At the PBEsol on HSE06 geometries level, the Au-H pair (Au<sub>Si</sub>–H<sub>i</sub>) in Si (charge -1, spin 1/2, about C1 symmetry, nucleus: Si with 4 Si at 2.36 to 2.37 Å, 5.95 Å from the atom with the most spin) shows an atomic spin population (Voronoi partitioning) of 0.038 electrons.
At the RPBE//rev-vdW-DF2 level, the reaction Ti(cyclo[CCHCHCHCH])Cl3* → TiCl3* + cyclo[CCHCHCHCH]* on Al-terminated γ-TiAl(110) (remark: this method puts whole depositions too far uphill; may include the slab's own magnetism) shows a ΔE<sub>r</sub> (each adsorbed species calculated separately) of 0.57 eV.